We ran r2SCAN on LaScSb (I4/mmm) and found that its net spin moment is 0.6 Bohr magnetons per atom. We ran r2SCAN+U on Ca2NiTeO6 (P21/c) and found that its net spin moment is 0.0 Bohr magnetons per atom. We ran r2SCAN+U+rVV10 on CrTi2O6 (C2/m) (remark: the magnetic order is undecided) and found that its net spin moment is 0.2 Bohr magnetons per atom. We ran HSE06 on KCd(CO3)F (P-6c2) and found that its net spin moment is 0.0 Bohr magnetons per atom. We ran r2SCAN+U on MnSbO2(OH) (Cc) and found that its net spin moment is 0.0 Bohr magnetons per atom. When La2AsO2 (C2/m) is calculated with HSE06, the net spin moment is 0.0 Bohr magnetons per atom. When Ta4V2N3 (C2/m) is calculated with r2SCAN, the net spin moment is 0.0 Bohr magnetons per atom. When ZnBe2N2 (P-3m1) is calculated with HSE06, the net spin moment is 0.0 Bohr magnetons per atom. We ran r2SCAN+U on LiMnCrF6 (P4_2nm) and found that its net spin moment is 0.0 Bohr magnetons per atom. When LiMnCrF6 (phase not stated) is measured, the saturation moment per atom is 0.456 μB (4.2 K). When RhSeCl (P6_3mc) is calculated with r2SCAN+rVV10, the net spin moment is 0.0 Bohr magnetons per atom. We ran r2SCAN on CrVO3(OH) (Pm) and found that its net spin moment is 0.6 Bohr magnetons per atom. We ran r2SCAN on YCo2In (Pmma) and found that its net spin moment is 0.0 Bohr magnetons per atom. When Li2Si3C3 (P3m1) is calculated with r2SCAN, the net spin moment is 0.0 Bohr magnetons per atom. When Mn3W2Cl12 (Cm) is calculated with r2SCAN+U+rVV10 (remark: the magnetic order is undecided), the net spin moment is 0.9 Bohr magnetons per atom. When KNbO3 (P4mm) is calculated with r2SCAN, the net spin moment is 0.0 Bohr magnetons per atom. We ran r2SCAN+rVV10 on FeScO3 (Pnma) and found that its net spin moment is 0.0 Bohr magnetons per atom. When LuYF6 (P-1) is calculated with r2SCAN, the net spin moment is 0.0 Bohr magnetons per atom. We ran r2SCAN+U on NaCo2TeO6 (Fdd2) (remark: the magnetic order is undecided) and found that its net spin moment is 0.3 Bohr magnetons per atom. We ran r2SCAN on Ba2BeSi2O7 (P-42_1m) and found that its net spin moment is 0.0 Bohr magnetons per atom. When SrCuScSe3 (Cmcm) is calculated with vdW-DF3-opt2, the net spin moment is 0.0 Bohr magnetons per atom. When TeS (P3_121) is calculated with PBE, the net spin moment is 0.0 Bohr magnetons per atom. We ran PBE on LaVN2 (P4/mmm) and found that its net spin moment is 0.0 Bohr magnetons per atom. We ran r2SCAN on LiGe2BN4 (Pc) and found that its net spin moment is 0.0 Bohr magnetons per atom. When double perovskite Ba2ScTaO6 (Fm-3m) is calculated with PBEsol, the net spin moment is 0.0 Bohr magnetons per atom. We ran r2SCAN on Ni2FeSe4 (I-42m) (remark: the magnetic order is undecided) and found that its net spin moment is 0.0 Bohr magnetons per atom. When ZrBeC (P-6m2) is calculated with r2SCAN, the net spin moment is 0.0 Bohr magnetons per atom. When Cs2CdZnCl6 (Fm-3m) is calculated with r2SCAN+rVV10, the net spin moment is 0.0 Bohr magnetons per atom. We ran r2SCAN on TlCr2V3S8 (Cm) and found that its net spin moment is 0.3 Bohr magnetons per atom. When MnBr2 (I-42d) is calculated with r2SCAN+U+rVV10, the net spin moment is 0.0 Bohr magnetons per atom. We ran r2SCAN on Ba2Cu2ThSe5 (C2/m) and found that its net spin moment is 0.0 Bohr magnetons per atom. When CoMn7O12 (C2/c) is calculated with r2SCAN+U, the net spin moment is 1.5 Bohr magnetons per atom. When AlB2-type TaB2 is calculated with r2SCAN, the net spin moment is 0.0 Bohr magnetons per atom.